Simulation summary

## MoTiW2Se8 [Pmm2]
PBE+rVV10L results
remark: doubtful: it includes the strain energy of another functional's geometry
mixing energy relative to WMoSe4 and WTiSe4 in the Pmma structure: 2.255 meV atom⁻¹